DFT results

According to SevenNet-l3i5 (machine-learned potential), Ba1 Hg3 Sr2 (P-3m1) has an E_f of -0.5 eV atom⁻¹. According to PET-OMat-S (machine-learned potential), In2ScAlN4 (Cm) has an E_f of -0.7 eV atom⁻¹. According to DFT (PBEsol), Au2 P2 Si1 (Cmcm) has an E_f of 0.1 eV atom⁻¹. At the PET-OMat-S (machine-learned potential) level, a 2D sheet of 1T-titanium(IV) selenide (1 layer) (remark: doubtful: it includes the strain energy of another functional's geometry) shows an E_f of -1.1 eV atom⁻¹. At the DFT-LDA level, As1 Cl1 Na1 Ti1 (R3m) shows an E_f of -1.0 eV atom⁻¹. At the MS2 level, TaS4 (P4/mcc) (remark: doubtful: it includes the strain energy of another functional's geometry) shows an E_f of -0.6 eV atom⁻¹. At the r2SCAN meta-GGA level, a sheet of AlGa7Te2Se2S4 shows an E_f of -0.7 eV atom⁻¹. According to r²SCAN+rVV10, Ca1 O2 Sr1 (P-6m2) (remark: doubtful: it includes the strain energy of another functional's geometry) has an E_f of -3.0 eV atom⁻¹. At the optB88-vdW level, a 2D sheet of PtS2 (platinum disulphide) (P-3m1) (1 layer) shows an E_f of -0.5 eV atom⁻¹. According to DFT (PBEsol), Ge1 N4 O2 Si3 (P1) (remark: doubtful: it includes the strain energy of another functional's geometry) has an E_f of -1.5 eV atom⁻¹. According to MACE-MPA-0 (machine-learned potential), N3 Nb2 Ta4 (Cm) has an E_f of -0.9 eV atom⁻¹. At the MACE-MPA-0 (machine-learned potential) level, rosiaite (lead metaantimonate) shows an E_f of -1.6 eV atom⁻¹.